First-principles data

Q: What does r2SCAN+SOC give for Cd5 Ru1 Zn1 (Immm, orthorhombic) (remark: doubtful: it includes the strain energy of another functional's geometry)?
A: The ΔE_mix vs. Fm-3m RuZn6 and Fm-3m RuCd6 is 39.10 meV atom⁻¹.